Simulation summary

bare W(110) versus amorphous Si$_{3}$N$_{4}$ with 4.3 NH$_{2}$ and 4.3 NH per nm², initial uptake of MoCl5 after the inhibitor CF3COOH (100 Pa; a full layer wherever it stays), precursor at 10 Pa
functional: transition-state theory on optB88-vdW//r2SCAN+rVV10 (no better than guessing on published processes)
remark: r2SCAN+rVV10 missed its lab check on sticking probabilities; first steps on ideal surfaces, not a film's selectivity; one patch of a glass that a learned potential made; the limits are for a further step that takes 1 s or no time; the slab has a lower form; this approach missed its lab check on selectivity; uptake on Si3N4 is rough; uptake on W(110) is rough
lower limit of log10 of the uptake rate on W(110) over that on Si3N4 (250 °C): 17.6
lower limit of log10 of the uptake rate on W(110) over that on Si3N4 (400 °C): 11.3
upper limit of log10 of the uptake rate on W(110) over that on Si3N4 (250 °C): 19.0
upper limit of log10 of the uptake rate on W(110) over that on Si3N4 (400 °C): 16.3